Simulation summary

| formula | symmetry | system | theory | remark | result |
|---|---|---|---|---|---|
| MgPbSSe | R3m | +2.4% uniaxial strain along [0001] | PBEsol | doubtful | mean high-frequency relative permittivity 10.08; n_avg (long-wavelength limit, mean over directions) 3.175 |
| RbReO4 | I41/a | +2% biaxial strain in the (100) plane | r²SCAN | - | calculated Eg 4.74 eV |